DFT results

CaPd9Sb2 [P4/mmm]
functional: DFT (r2SCAN)
states at the Fermi level: 0.29 per eV per atom